potassium dichloroargentate(I) in Cmcm was studied in r2SCAN+rVV10, where its effective mass of electrons equals 0.44 m_e. Cu2GaAl2 in Pmmn was studied in r²SCAN, where its reflectance at 450 nm equals 66 %, its reflectance at 550 nm equals 63 %, its reflectance at 633 nm equals 59 % and its reflectance at 650 nm equals 59 %. Within r²SCAN, Sr4Ru3O12 in Pmn21 is found to have a logarithmic derivative of the magnetic moment with respect to volume of 0.30 and a B of 109 GPa. Zr3Pd12Ag in P4/mmm was studied in r²SCAN, where its reflectance at 450 nm equals 62 %, its reflectance at 550 nm equals 63 %, its reflectance at 633 nm equals 60 % and its reflectance at 650 nm equals 59 %.